Simulation summary

Formula, System, Method, Remark, Result
wet chemical oxidation of the Ge-Si bond in SiGe (cluster model GeH₂(SiH₃)-SiH₃) by aqueous H₂SO₅, "3 further explicit waters, etchant at 1 mol/L, its parts already together, one-step oxidation", r²SCAN-D4/SMD//B3LYP-D4, this method missed its lab check, "ΔG of the reactant complex vs. separated reactants (25 °C) 32.0 kJ/mol; Gibbs energy of the transition state relative to the separated reactants (Ge-O forms, Si-O forms, Ge-Si breaks, O-O breaks and 2 H transfers, 25 °C) 78.2 kJ/mol; Gibbs free energy change from the separated reactants to the product complex at 25 °C -401.4 kJ/mol"
"silicon nitride wet-etch step in which water, aided by NH₃, cleaves the Si-N bond of the model cluster Si(NH₂)₂(OH)-NHSiH₃ in aqueous solution", "3 further explicit waters, etchant at 1 mol/L, associative path", r²SCAN-D4/SMD//B3LYP-D4, this method missed its lab check, "ΔG of the reactant complex vs. separated reactants (25 °C) 13.3 kJ/mol; Gibbs free energy of the first transition state (Si-O bond formation and H transfer) relative to the separated reactants at 25 °C 44.8 kJ/mol; ΔG for forming the first intermediate, an adduct, from the separate reactants at 25 °C 42.2 kJ/mol; ΔG(IM2) relative to isolated reactants (adduct, T = 25 °C) -9.7 kJ/mol; G(TS3, H transfer) − G(isolated reactants) at 25 °C 22.5 kJ/mol; Gibbs energy ΔG at 25 °C of the third intermediate (an adduct) referenced to infinitely separated reactants 24.9 kJ/mol"
aqueous cleavage of the Si-O bond of SiF2-O in the ring SiF2O(SiH2O)4 (a cluster model of SiO2) by H3PO4, "3 further explicit waters, etchant at 1 mol/L, associative path", r²SCAN-D4/SMD//B3LYP-D4, this method missed its lab check, "ΔG of the reactant complex vs. separated reactants (25 °C) 19.4 kJ/mol; Gibbs free energy of the first transition state (Si-O bond formation) relative to the separated reactants at 25 °C 26.3 kJ/mol; ΔG for forming the first intermediate, an adduct, from the separate reactants at 25 °C 16.9 kJ/mol; ΔG(IM2) relative to isolated reactants (adduct, T = 25 °C) 39.6 kJ/mol; free energy at 25 °C of the third activated complex (cleavage of the Si-O bond) with the separated reactants taken as zero 46.4 kJ/mol; Gibbs free energy change from the separated reactants to the product complex at 25 °C 34.7 kJ/mol"
"breaking of the Si-N bond in a cluster model of SiCN, Si(NH₂)₃-N(CH₃)SiH₃, on reaction with F⁻ in the aqueous phase", "3 further explicit waters, etchant at 1 mol/L, associative path", LC-ωPBE-D3(BJ)/SMD//B3LYP-D4, this method missed its lab check, "ΔG of the reactant complex vs. separated reactants (25 °C) 34.6 kJ/mol; Gibbs free energy of the first transition state (Si-F bond formation) relative to the separated reactants at 25 °C 79.9 kJ/mol; ΔG for forming the first intermediate, an adduct, from the separate reactants at 25 °C 62.0 kJ/mol; Gibbs free energy of the second transition state (H transfer) relative to the separated reactants at 25 °C 82.2 kJ/mol; ΔG(IM2) relative to isolated reactants (adduct, T = 25 °C) 70.8 kJ/mol; free energy at 25 °C of the third activated complex (cleavage of the Si-N bond) with the separated reactants taken as zero 77.7 kJ/mol"
cleavage of the Si-N bond in SiF₃-N(SiH₃)₂ (Si3N4 cluster model) by aqueous HF in the presence of HCl, "3 further explicit waters, etchant at 1 mol/L, its parts already together, associative path", ωB97M-V/C-PCM//B3LYP-D4, this method missed its lab check, "ΔG of the reactant complex vs. separated reactants (25 °C) 35.7 kJ/mol; Gibbs free energy of the first transition state (Si-F bond formation) relative to the separated reactants at 25 °C 54.0 kJ/mol; ΔG for forming the first intermediate, an adduct, from the separate reactants at 25 °C 50.2 kJ/mol; Gibbs free energy of the second transition state (H transfer) relative to the separated reactants at 25 °C 49.4 kJ/mol; ΔG(IM2) relative to isolated reactants (adduct, T = 25 °C) 8.0 kJ/mol; Gibbs free energy change from the separate reactants to transition state 3 (forming the Si–O bond and transferring H) at 25 °C 12.9 kJ/mol"
aqueous oxidation of the Si-Si bond of SiH2(SiH3)-SiH3 (a cluster model of silicon) by H2O2 with F⁻, "3 further explicit waters, etchant at 1 mol/L, its parts already together, multistep oxidation", PBE0-D3(BJ)/SMD//B3LYP-D4, this method missed its lab check, "ΔG of the reactant complex vs. separated reactants (25 °C) 22.9 kJ/mol; Gibbs activation energy ΔG‡ of TS1 measured from the separate reactants (2 H transfers with formation of the Si-O bond, 25 °C) 74.6 kJ/mol; ΔG(INT) vs. separated reactants (bond intact, 25 °C) 72.9 kJ/mol; relative Gibbs energy of TS2 at 25 °C (forming Si–O, breaking Si–Si and O–O, 4 H transfers, separated reactants = 0) 92.5 kJ/mol; Gibbs free energy change from the separated reactants to the product complex at 25 °C -447.1 kJ/mol"
HF-assisted hydrolysis of the B-O bond in B(OH)₂-OSi(OH)₃ (a borosilicate glass cluster model) in aqueous solution, "3 further explicit waters, etchant at 1 mol/L, associative path", ωB97M-V/C-PCM//B3LYP-D4, this method missed its lab check, "ΔG of the reactant complex vs. separated reactants (25 °C) 17.9 kJ/mol; Gibbs free energy of the first transition state (B-O bond formation) relative to the separated reactants at 25 °C 58.7 kJ/mol; G(adduct intermediate) − G(separated reactants) at 25 °C 55.7 kJ/mol; G_rel of the second TS (B–O bond rupture with 3 H transfers, 25 °C, isolated reactants = 0) 65.2 kJ/mol; Gibbs free energy change from the separated reactants to the product complex at 25 °C 29.9 kJ/mol"
Ga-N bond breaking by HF₂⁻(aq) in GaN modeled as a Ga(OH)₂(H₂O)-NHGa(OH)₂(H₂O) cluster, "3 further explicit waters, etchant at 1 mol/L, a path on which the metal first binds the new group", PBE0-D3(BJ)/SMD//B3LYP-D4, "this method missed its lab check; includes the metal's uptake of water; the metal may hold too few waters; forms with a further bridge, which can be much lower, were left out", "ΔG of the reactant complex vs. separated reactants (25 °C) -12.7 kJ/mol; Gibbs free energy of the first transition state (Ga-F bond formation) relative to the separated reactants at 25 °C 12.1 kJ/mol; ΔG(INT1) at 25 °C relative to separated reactants (scissile bond intact, incoming non-water ligand coordinated to the metal) -18.3 kJ/mol; Gibbs free energy of TS2 (Ga–F bond formation and 2 H transfers) relative to the separated reactants at 25 °C -3.6 kJ/mol; G(INT2) − G(separated reactants) at 25 °C (bond intact, new non-aqua ligand on the metal) -31.2 kJ/mol; free energy at 25 °C of the third activated complex (cleavage of the Ga-N bond) with the separated reactants taken as zero 24.9 kJ/mol"
aqueous cleavage of the Si-Si bond of SiH2-SiH2 in the ring SiH2(SiH2)3 (a cluster model of amorphous silicon) by HF, "3 further explicit waters, etchant at 1 mol/L, associative path", LC-ωPBE-D3(BJ)/SMD//B3LYP-D4, this method missed its lab check, "ΔG of the reactant complex vs. separated reactants (25 °C) 29.4 kJ/mol; Gibbs activation energy ΔG‡ of TS1 measured from the separate reactants (2 H transfers with formation of the Si-F bond, 25 °C) 77.6 kJ/mol; ΔG for forming the first intermediate, an adduct, from the separate reactants at 25 °C 73.7 kJ/mol; ΔG_TS2 (Si-Si breaking, T = 25 °C, relative to the free reactants) 81.6 kJ/mol; Gibbs free energy of the second intermediate (bond cleaved, new group on the central atom) relative to the separated reactants at 25 °C 71.9 kJ/mol; G(TS3, 2 H transfers) − ΣG(isolated reactants) at 25 °C 72.8 kJ/mol"
bond-breaking attack of HF with HOAc on the Si–Si bond of the Si model cluster SiH(SiH₃)₂-SiH₃ in water, "3 further explicit waters, etchant at 1 mol/L, its parts already together, associative path", ωB97M-V/SMD//B3LYP-D4, this method missed its lab check, "ΔG of the reactant complex vs. separated reactants (25 °C) 35.8 kJ/mol; Gibbs activation energy ΔG‡ of TS1 measured from the separate reactants (3 H transfers with formation of the Si-F bond, 25 °C) 98.4 kJ/mol; G(adduct intermediate) − G(separated reactants) at 25 °C 85.5 kJ/mol; free-energy change at 25 °C on going from the separated reactants to the second transition state (in which Si–Si breaks and H is transferred) 124.5 kJ/mol; Gibbs free energy change from the separated reactants to the product complex at 25 °C -44.5 kJ/mol"
breaking of the silicon–silicon bond in SiH₂(SiH₃)-SiH₃ (a molecular model of silicon) by the F⁻ anion with the NH₄⁺ cation in water, "3 further explicit waters, etchant at 1 mol/L, its parts already together, associative path", PBE0-D3(BJ)/SMD//B3LYP-D4, this method missed its lab check, "ΔG of the reactant complex vs. separated reactants (25 °C) 28.8 kJ/mol; Gibbs free energy of the first transition state (Si-F bond formation) relative to the separated reactants at 25 °C 67.7 kJ/mol; ΔG for forming the first intermediate, an adduct, from the separate reactants at 25 °C 57.2 kJ/mol; Gibbs free energy of the second intermediate (bond cleaved, new group on the central atom) relative to the separated reactants at 25 °C 110.4 kJ/mol; free energy of TS3 with respect to the isolated reactants at 25 °C for Si–O bond formation with 2 hydrogen transfers 115.7 kJ/mol; Gibbs free energy change from the separated reactants to the product complex at 25 °C -0.1 kJ/mol"
aqueous cleavage of the Si-O bond of Si(OH)3-OCH3 (a cluster model of deposited SiO2) by HF, "3 further explicit waters, etchant at 1 mol/L, associative path", r²SCAN-D4/SMD//B3LYP-D4, this method missed its lab check, "ΔG of the reactant complex vs. separated reactants (25 °C) 8.1 kJ/mol; Gibbs free energy of the first transition state (Si-F bond formation) relative to the separated reactants at 25 °C 56.1 kJ/mol; ΔG for forming the first intermediate, an adduct, from the separate reactants at 25 °C 26.3 kJ/mol; ΔG(separated reactants → TS2) at 25 °C with 2 H transfers in TS2 30.4 kJ/mol; ΔG(IM2) relative to isolated reactants (adduct, T = 25 °C) 13.9 kJ/mol; free energy at 25 °C of the third activated complex (cleavage of the Si-O bond) with the separated reactants taken as zero 19.9 kJ/mol"
aqueous cleavage of the Si-O bond of Si(OH)3-OH by HF with H3PO4, "3 further explicit waters, etchant at 1 mol/L, its parts already together, associative path", PBE0-D3(BJ)/SMD//B3LYP-D4, this method missed its lab check, "ΔG of the reactant complex vs. separated reactants (25 °C) 13.6 kJ/mol; Gibbs free energy of the first transition state (Si-F bond formation and H transfer) relative to the separated reactants at 25 °C 58.3 kJ/mol; ΔG for forming the first intermediate, an adduct, from the separate reactants at 25 °C 28.6 kJ/mol; ΔG(IM2) relative to isolated reactants (adduct, T = 25 °C) 21.2 kJ/mol; free energy at 25 °C of the third activated complex (cleavage of the Si-O bond) with the separated reactants taken as zero 29.5 kJ/mol; Gibbs free energy change from the separated reactants to the product complex at 25 °C -6.4 kJ/mol"
the aqueous cleavage of the Ge-H bond of GeH(SiH3)(OH)-H (a cluster model of SiGe) by HF2⁻, "3 further explicit waters, etchant at 1 mol/L, associative path", PBE0-D3(BJ)/SMD//B3LYP-D4, this method missed its lab check, "ΔG of the reactant complex vs. separated reactants (25 °C) 20.0 kJ/mol; Gibbs activation energy ΔG‡ of TS1 measured from the separate reactants (2 H transfers with formation of the Ge-F bond, 25 °C) 48.6 kJ/mol; G(adduct intermediate) − G(separated reactants) at 25 °C 36.7 kJ/mol; Gibbs free energy of TS2 (Ge–H bond cleavage with H transfer) relative to the separated reactants at 25 °C 113.9 kJ/mol; Gibbs free energy change from the separated reactants to the product complex at 25 °C 7.3 kJ/mol"
wet-etch step in which HF and H₃O⁺ in water jointly break the B-O bond of the B₂O₃ cluster model B(OH)₂-OB(OH)₂, "3 further explicit waters, etchant at 1 mol/L, its parts already together, associative path", PBE0-D3(BJ)/SMD//B3LYP-D4, this method missed its lab check, "ΔG of the reactant complex vs. separated reactants (25 °C) 27.4 kJ/mol; Gibbs activation energy ΔG‡ of TS1 measured from the separate reactants (3 H transfers with formation of the B-F bond, 25 °C) 52.9 kJ/mol; ΔG for forming the first intermediate, an adduct, from the separate reactants at 25 °C 15.0 kJ/mol; ΔG(IM2) relative to isolated reactants (adduct, T = 25 °C) 25.0 kJ/mol; free energy at 25 °C of the third activated complex (cleavage of the B-O bond) with the separated reactants taken as zero 35.7 kJ/mol; Gibbs free energy change from the separated reactants to the product complex at 25 °C 10.3 kJ/mol"
aqueous reaction of HF with Si(NH₂)₃–NHSi(OH)₃ (a molecular model of silicon nitride) to cleave the Si–N linkage, "3 further explicit waters, etchant at 1 mol/L, associative path", ωB97M-V/SMD//B3LYP-D4, this method missed its lab check, "ΔG of the reactant complex vs. separated reactants (25 °C) -14.5 kJ/mol; Gibbs free energy of the first transition state (Si-F bond formation) relative to the separated reactants at 25 °C 4.9 kJ/mol; ΔG for forming the first intermediate, an adduct, from the separate reactants at 25 °C -46.8 kJ/mol; Gibbs free energy of the second transition state (H transfer) relative to the separated reactants at 25 °C -5.4 kJ/mol; ΔG(IM2) relative to isolated reactants (adduct, T = 25 °C) -31.5 kJ/mol; G(TS3, H transfer) − G(isolated reactants) at 25 °C -8.4 kJ/mol"